| Formula | Space group | Method | Energy of mixing from TiGeO4 and ZrGeO4 in the Cmmm structure [meV/atom] |
|---|---|---|---|
| ZrTiGe2O8 | Immm | LDA | 6.422 |